DFT results

beta-B₄HgO₇, (111) surface by r2SCAN meta-GGA (remark: may be polar) -> surface energy 1.04 J/m2
GeO₃Sr (space group P1̄) by r²SCAN (on a learned potential's structures, which DFT didn't relax again where its forces were small, with any size correction from that potential's own relaxations) -> migration barrier for interstitial Cu along the easiest path 0.684 eV
Be₇Cd₈Ge₁₆P₃₂Sn (space group I4̄) by HSEsol -> volume 19.8 Å³/atom
Pt29Sb3 (space group Pm-3m), no spin by r2SCAN meta-GGA -> formation energy -0.07 eV/atom